Calculated properties

Nb(CH<sub>3</sub>)<sub>3</sub>Cl<sub>2</sub> on the Si-terminated (10-12) surface of NbSi<sub>2</sub> was studied in rev-vdW-DF2, where its longest Nb-C bond length within the adsorbate equals 2.67 Å, its Nb-H bond length within the adsorbate equals 2.27 Å, its C-H bond length within the adsorbate equals 1.15 Å and its longest Nb-Cl bond length within the adsorbate equals 2.60 Å.